First-principles data

LAK gives Y2Sc2BiTe3 in Cmmm (remark: doubtful: it includes the strain energy of another functional's geometry) a ΔE_mix vs. Cmmm Sc4BiTe3 and Cmmm Y4BiTe3 of 20.51 meV per atom.